Computed values

polar orthorhombic Hf0.5Zr0.5O2 (space group 29) with cation-site Dy at 12.5% and compensating O vacancies on 3.12% of the O sublattice, unstressed, one Hf14Zr14Dy4O62 SQS, uniform polarization inversion, SA-type oxygen displacement across the cation planes, Pbcm structure on the path by HSE06 on r2SCAN+rVV10 geometries (remark: 4f levels left out) => calculated band gap (at the transition state) 4.79 eV
InGaZnO4 (No. 10), pair made of a Zn-site vacancy and the H interstitial, Ga and Zn ordered in rows, charge 0, spin 1/2, about C1 symmetry, nucleus: Ga with 5 O at 1.87 to 2.11 Å, 1.89 Å from the atom with the most spin by DD-PBE0 on HSE06 geometries (remark: this charge is never the stable one; the isotropic part lacks core polarization) => isotropic ⁶⁹Ga hyperfine coupling a -93.1 MHz, axial ⁶⁹Ga hyperfine coupling b (A∥ = a + 2b) -0.91 MHz